DFT results

Crystal	Space group	Case	Functional	Remark	Result
AuCu3	R-3m	-	GGA-PBEsol	-	density of electronic states g(E) within roughly 0.2 eV on either side of the Fermi level 0.303 states/eV per atom; Fermi velocity averaged over the Fermi surface 10.58 10⁵ m/s
MnFeNi2(110) surface	Pmmm	t_film = 6.0 Å	DFT-LDA	not the ground state	density of electronic states g(E) within roughly 0.2 eV on either side of the Fermi level 1.319 states/eV per atom; spin polarisation of the electronic states near the Fermi level -12.37 %; maximum local spin moment 3.441 Bohr magnetons
AgCuAl	-	(100) film, about 8 Å thick, with Ni for the outermost Ag	DFT-LDA	doubtful	density of electronic states g(E) within roughly 0.2 eV on either side of the Fermi level 0.404 states/eV per atom
YInN2	P4/mmm	(110) surface, 7.2 Å film	GGA-PBEsol	doubtful	density of electronic states g(E) within roughly 0.2 eV on either side of the Fermi level 0.093 states/eV per atom
ordered Hf0.5Ti0.5Si(010) surface	Pmc21	t_film = 5.1 Å	revPBE	-	density of electronic states g(E) within roughly 0.2 eV on either side of the Fermi level 1.043 states/eV per atom
Zr4AlPb(11-20) surface	P-6m2	t_film = 10.0 Å	GGA-PBEsol	-	density of electronic states g(E) within roughly 0.2 eV on either side of the Fermi level 0.953 states/eV per atom
Mn	Fm-3m	(111) surface, 6.1 Å film	GGA-PBE	doubtful	density of electronic states g(E) within roughly 0.2 eV on either side of the Fermi level 1.712 states/eV per atom
IrCu2Al3(010) surface	Cmmm	t_film = 6.3 Å	optB88-vdW	-	density of electronic states g(E) within roughly 0.2 eV on either side of the Fermi level 0.356 states/eV per atom
Ta2NbC3(001) surface	Immm	t_film = 14.2 Å	GGA-PBEsol	-	density of electronic states g(E) within roughly 0.2 eV on either side of the Fermi level 0.422 states/eV per atom
HfZrTiSe6	Cm	-	PBE+D3(BJ)	doubtful	density of electronic states g(E) within roughly 0.2 eV on either side of the Fermi level 0.171 states/eV per atom
NiCu5	C2/m	(010) surface, 11.3 Å film	GGA-PBE	-	density of electronic states g(E) within roughly 0.2 eV on either side of the Fermi level 0.413 states/eV per atom
WMoGe2Si2(110) surface	C2/m	t_film = 12.0 Å	GGA-PBEsol	-	density of electronic states g(E) within roughly 0.2 eV on either side of the Fermi level 0.460 states/eV per atom
MoP	-	(10-10) slab, ~14 Å thick	r²SCAN	-	density of electronic states g(E) within roughly 0.2 eV on either side of the Fermi level 0.472 states/eV per atom
Zr2Ag(001) surface	I4/mmm	t_film = 11.9 Å	r²SCAN	-	density of electronic states g(E) within roughly 0.2 eV on either side of the Fermi level 1.299 states/eV per atom
ordered Ta0.25Nb0.75N(11-20) surface	P-6m2	t_film = 4.5 Å	GGA-PBE	-	density of electronic states g(E) within roughly 0.2 eV on either side of the Fermi level 0.709 states/eV per atom
YAlGe	Cmcm	-	GGA-PBE	-	density of electronic states g(E) within roughly 0.2 eV on either side of the Fermi level 0.276 states/eV per atom